Computed values

formula; case; method; remark; surface excess stress parallel to the cell edge of length 3.10 Å (positive values indicate tension) [N/m]; surface stress perpendicular to the 3.10 Å cell edge (tensile positive) [N/m]; shear surface stress along the 3.10 Å cell edge (absolute value) [N/m]
substrate-free film of 7 cation layers cut parallel to (10-10) from a wurtzite-type AlN crystal (P63mc); bare; r2SCAN+rVV10; not checked against measurements; -2.74; -1.04; 0.00